Task: estimate the PBEsol on rescaled r2SCAN geometries result for a suspended (110)-oriented film, 4.06 nm in thickness, of ScAl (space group Pm-3m, #221) (17-layer slab at 300 K, current in the [001] direction) (remark: not checked against measurements).
Answer: ballistic conductance per width 18.9 G₀/nm, ballistic conductance per cross-sectional area 0.365 ×10¹⁵ S/m², ratio to the bulk's ballistic conductance per area 0.980 and ratio to the bulk's conductivity (at the same constant relaxation time) 0.888

Q: What does DD-r2SCAN give for a substitutional Au impurity at the Hf site (AuHf) in HfZrO4 (space group Pc, #7) (μ_tot(q = -4) = 1 μB, μ_tot(q = -5) = 0 μB, q = -4 in a metastable atomic configuration) (remark: one charge is never the lowest (negative U); it has rearranged away from the named sites; an unsure charge correction; such barriers missed their lab check, and real ones can be far lower)?
A: The classical capture barrier from the configuration-coordinate curves (electron capture at charge -4) is 0.29 eV and the Marcus capture barrier (electron capture at charge -4) is 0.31 eV.

Task: estimate the CCSD(T) with a fixed core hole on r2SCAN+rVV10 geometries result for a Si atom (bonded to C and 3 Cl) of gaseous trichloro(methyl)silane (SiMeCl3) (isolated molecule).
Answer: core-level Si 2p3/2 binding-energy shift (relative to Si bonded to 4 H in gaseous SiH4) 1.97 eV

Q: What does r2SCAN+rVV10 give for HfS2 (space group P-3m1, #164) (1T, tension along [10-10], other stresses relaxed)?
A: The transverse strain (along [-12-10], at 1% tensile strain) is -0.2 %, the transverse strain (along [-12-10], at 2.5% tensile strain) is -0.4 %, the transverse strain (along [-12-10], at 5% tensile strain) is -0.8 %, the transverse strain (along [-12-10], at 7.5% tensile strain) is -1.0 %, the transverse strain (along [-12-10], at 10% tensile strain) is -1.3 % and the transverse strain (along [-12-10], at 12.5% tensile strain) is -1.4 %.

Task: estimate the HSE06 ΔSCF on r2SCAN+rVV10 geometries result for an N atom (in C7H10NZr; bonded to 2 C and Zr, and to Zr of the surface) of the adsorbed product of the step O-Zr(C5H5)(NMe2)2* → O-Zr(C5H5)(NMeCH2)* + HNMe2 (earlier: ZrCp(NMe2)3 binds at O-H and loses NMe2 as HNMe2) on OH-terminated m-ZrO2(-111) (4.5 bridging OH nm⁻²) (coverage = 0.75/nm2) (remark: not checked against measurements; the product may have lower forms).
Answer: core-level N 1s binding-energy shift (relative to N bonded to 2 C and Zr in gaseous ZrCp(NMe2)3, a mean over 3 such atoms) -0.51 eV

Q: What does optB88-vdW on rev-vdW-DF2 geometries give for an ordered monolayer of the sulfonic acid C12H26O3S (R-SO3H → RSO3* + H*, R = dodecyl, H* on a surface anion) on bare (1-102) surface of α-Al2O3 (coverage 2.74 molecules nm⁻², 2 per surface cell) (remark: not checked against measurements)?
A: The reaction energy per molecule (from the uncoated surface and the gas, negative if favourable) is -4.73 eV.

Task: estimate the optB88-vdW//rev-vdW-DF2 result for the H2* → 2H* step on Rh(211) precovered with methylcyclopentadienyl (MeCp) at 2.2 per nm² (A = 1.78 nm²) (remark: the same calculation in rev-vdW-DF2 missed its lab check on clean surfaces' barriers; any barrier to entering the layer is left out; no saddle, as the path falls straight to the products).
Answer: energy of the proposed path's top relative to the gas-phase reactant -0.27 eV

Task: estimate the RPBE//rev-vdW-DF2 result for MoO2Br2 adsorbed on Si-terminated Mo3Si(110) precovered with 5.9 I per nm² (1.35 nm² cell) (remark: the same calculation in rev-vdW-DF2 missed its lab check on clean surfaces; the layer rearranges into a higher form than its reference, and a lower one may exist; it may split as it lands).
Answer: change in adsorption energy from the clean surface (positive if weaker) 3.09 eV

Task: estimate the r2SCAN+rVV10 result for N adatom on clean Nb(110) (adsorbate loading of 0.81 per nm²).
Answer: shortest bond from adsorbate N to surface Nb 2.02 Å

Q: What does rev-vdW-DF2 give for an adlayer of SiH on Ir(100) (1.19 nm² cell)?
A: The work function (7.6 per nm²) is 4.77 eV, the mean Bader charge per adsorbate (7.6 per nm²) is 0.97 e, the work function (8.4 per nm²) is 4.67 eV, the mean Bader charge per adsorbate (8.4 per nm²) is 1.02 e, the work function (10.1 per nm²) is 4.39 eV and the mean Bader charge per adsorbate (10.1 per nm²) is 1.12 e.

Q: What does rev-vdW-DF2 give for Sc(N(CH3)2)3 adsorbed on Al/Sc-terminated Al3Sc(111) precovered with 10.3 Sc per nm² (A = 2.03 nm²) (remark: this method missed its lab check on clean surfaces)?
A: The adsorption energy (negative if bound) is -4.55 eV and the change in adsorption energy from the clean surface (positive if weaker) is -1.79 eV.

Q: What does RPBE at r2SCAN's lattice give for P on Si's site next to interstitial O in 4H-SiC (space group P63mc) (4H polytype, charge -1, Cs symmetry, local vibrational mode: the 3rd highest of 5, in a phonon gap) (remark: its lab check passed, but had no case like this)?
A: The harmonic wavenumber is 655 cm-1.

Task: estimate the DD-PBE0 on HSE06 geometries result for the Ti–Ca complex (TiHf–CaHf) in baddeleyite-type HfO2 (charge -1, spin 1/2, about C1 symmetry, nucleus: Hf with 7 O at 2.02 to 2.28 Å, 2.15 Å from the atom with the most spin) (remark: this charge is never the stable one).
Answer: net spin on the atom (in its Voronoi cell) -0.002 electrons

Task: estimate the RPBE//r2SCAN+rVV10 result for the reaction Zn* + F* + HCOOH(g) → Zn(HCOO)* + HF(g) at the added Zn atom (originally bonded to 5 F) on ZnF2(110) with one added ZnF2 unit (cell area 1.65 nm²) (remark: not checked against measurements).
Answer: reaction energy of the ligand's uptake -0.26 eV

Q: What does r2SCAN+rVV10 give for an O vacancy with added NH near the interface of amorphous HfO2 on monolayer WS2 (1.1 Å into the amorphous HfO2 from interface 1) (remark: one site in one model; this method missed its lab check)?
A: The N-H bond length (charge state 0) is 1.014 Å, the harmonic N-H stretch wavenumber (charge state 0) is 3517 cm-1, the anharmonic N-H stretch wavenumber (charge state 0) is 3364 cm-1, the harmonic N-D stretch wavenumber (charge state 0) is 2570 cm-1 and the anharmonic N-D stretch wavenumber (charge state 0) is 2488 cm-1.

Q: What does r2SCAN+rVV10 give for the reaction Hf* + F* + SiCl4(g) → HfCl* + SiFCl3(g) at a top Hf atom (originally bonded to 6 F) on HfF4(-111) facet (cell area 1.78 nm²) (remark: not checked against measurements)?
A: The reaction energy of the ligand's uptake is -0.32 eV.

Task: estimate the r2SCAN on r2SCAN+rVV10 geometries result for a surface Ta atom (bonded to 10 Ta, and to 2 C and Mo of the adsorbate; 0.1 Å above the adsorbate-free surface's top heavy atom) beside the adsorbed product of the step Mo(CO)6 → Mo(CO)5* + CO* on adsorbate-free Ta (110) facet (coverage = 0.81/nm2) (remark: the product may have lower forms).
Answer: Bader charge of Ta (ground state) 0.68 e and Bader charge of Ta (with the core hole, counting its charge) -0.06 e

Q: What does r²SCAN give for an O vacancy near the interface of orthorhombic HfO2(100) on amorphous SiO2 (2.1 Å deep in the a-SiO2 layer measured from interface 2, bonded to 2 Si) (remark: one site in one model; not converged with the cell's size; the same calculation in HSE06 missed its lab check)?
A: The effective correlation energy U (charge +1) is -1.60 eV.

Task: estimate the r2SCAN with semicore states result for an O atom (bonded to 3 Ga at 1.89 to 1.99 Å) in amorphous-phase Ga2O3 (quenched structure 7, no defects) (remark: such values missed their lab check; a learned potential made the glass).
Answer: quadrupole coupling C_Q of ¹⁷O 2.34 MHz

Task: estimate the PBEsol result for rutile TiO2 with 1 Zn for Ti and 2 F for O in 16 formula units (lowest arrangement found, stress-free, space group Cm) (remark: not checked against measurements).
Answer: lowest zone-center optical phonon (48-atom cell, no LO-TO splitting) 42 cm-1 and highest zone-center optical phonon (48-atom cell, no LO-TO splitting) 804 cm-1

Task: estimate the PBEsol on HSE06 geometries result for a substitutional vanadium impurity at the Si site in β-Si3N4 (space group P63/m, #176) (charge 0, spin 1/2, about Cs symmetry, nucleus: V with 4 N at 1.84 to 1.87 Å, part of the defect and with the most spin) (remark: not checked against measurements).
Answer: quadrupole coupling eQVzz/h of ⁵¹V 5.14 MHz

Task: estimate the HSE06 result for a substitutional Pb impurity at the Mg site (PbMg) in tetragonal MgF2.
Answer: distance from the Pb atom to its nearest neighbour, F (charge -1) 2.32 Å, displacement of the Pb atom from the lattice site (charge -1) 0.09 Å, distance from the Pb atom to its nearest neighbour, F (charge -2) 2.44 Å and displacement of the Pb atom from the lattice site (charge -2) 0.65 Å

Task: estimate the rev-vdW-DF2 result for the band of the bend of OH bonded to Si (mixed with the Si-O stretch of OH bonded to Si; 2 modes per cell) at the reacting site before the step O-SiMe3* + GaMe3 → O-GaMe2* + SiMe4 (earlier: SiMe3(NMe2) binds at O-H and loses NMe2 as HNMe2) on α-cristobalite SiO2(101) surface with 4.9 single silanol groups per nm² (simulation cell of 1.6 nm²) (remark: such values missed their lab check in r2SCAN+rVV10).
Answer: harmonic wavenumber (intensity-weighted mean) 879 cm-1

Task: estimate the PW6B95-D3(BJ)//ωB97X-D3(BJ) result for the reactant complex for gas-phase abstraction from Ta(CH3)3Cl2 by atomic bromine to give Ta(CH2)(CH3)2Cl2 and HBr (total electron spin 1/2) (remark: not checked against measurements).
Answer: enthalpy at 298 K relative to the separated reactants -11.7 kJ/mol

Q: What does ωB97X-D3(BJ) give for the first-order saddle point on the gas-phase protolysis pathway from BBr3 + PH3 to BBr2PH2 + HBr (singlet-state reaction)?
A: The H-Br distance (forming bond) is 1.65 Å and the H-Br Mayer bond order (forming bond) is 0.53.

Task: estimate the r2SCAN on rescaled PBEsol geometries result for cleavage through a sheet of interstitial F in the (0001) plane of Co (space group P63/mmc) (4.78 F per nm² or 1 per 4 primitive cells of the plane, neutral cell, cut between atomic planes 1.98 Å apart) (remark: not checked against measurements).
Answer: change in the relaxed work of separation per F atom (its segregation energy from the crystal to the new surface, negative if it embrittles) -4.78 eV, relative change in the relaxed work of separation (from the pure crystal's) -82.7 % and relaxed work of separation (both faces together) 0.758 J/m²

Q: What does rev-vdW-DF2 give for Si/Ti-terminated TiSi(210) with one Si atom 5.0 Å below the surface replaced by Mg (cell axes ordered b < c < a) (remark: this method missed its lab check on pure metals)?
A: The substitution energy (Mg taken from solid Mg, Si returned to solid Si) is 2.65 eV.

Task: estimate the HSE06 on r2SCAN geometries result for an O atom (bonded to 2 In and 1 Ga; 3.57 Å from the defect) at an O vacancy (charge +2; the missing O was bonded to 3 In and 1 Ga; nearest metals In at 2.0 Å, In at 2.1 Å, Ga at 2.3 Å, In at 2.5 Å and Ga at 3.3 Å) in amorphous In-Ga mixed oxide with a molar In-to-Ga ratio of 1:1 (remark: such values missed their lab check; a learned potential made the glass; the sign means little, as η is near 1).
Answer: quadrupole coupling C_Q of ¹⁷O 4.34 MHz

Q: What does rev-vdW-DF2//r2SCAN+rVV10 give for the reaction Ga* + 3 F* + NH3(g) → GaF3(NH3)(g) at the added Ga atom (originally bonded to 6 F) on GaF3(01-12) with one added GaF3 unit (cell area 2.01 nm²) (remark: not checked against measurements)?
A: The overall reaction energy per atom removed is 0.61 eV.

Task: estimate the r²SCAN result for a substitutional La impurity at the Si site (LaSi) in RhSi (space group Pnma, #62) (remark: not checked against measurements; may not be converged with the cell's size).
Answer: solution energy (against bulk La and bulk Si) 2.98 eV

Q: What does rev-vdW-DF2//r2SCAN+rVV10 give for the reaction Hf* + 4 F* + 2 CH4(g) → Hf vacancy + HfF2(CH3)2(g) + 2 HF(g) at a top Hf atom (originally bonded to 6 F) on HfF4(-111) facet (cell area 1.78 nm²) (remark: r2SCAN+rVV10 missed its lab check on which materials etch)?
A: The overall reaction energy per atom removed is 6.92 eV.

Q: What does transition-state theory on r2SCAN+rVV10 give for the reaction Si-H + HCl → Si-Cl + H2 of one molecule with one Si-H bond in Si46N32C26H28 model of a-SiCN:H at 21 at% H (one representative site, reacting bond 1.5 Å, attacked Si coordinated by H (1.50 Å) and 3 C (1.82, 1.84, 1.88 Å), leaving H by 1 Si) (remark: not checked against measurements; the glass is a bond-switching model; other bonds change too; this glass's gap and easiest reactions may be those of defects; may be several orders of magnitude too high; no tunnelling or back reaction)?
A: The log10 of the rate constant in s⁻¹ (once the molecule is beside the bond, 25 °C) is 4.6 and the log10 of the rate per bond in s⁻¹ (in equilibrium with the gas at 1 bar, 25 °C) is -15.9.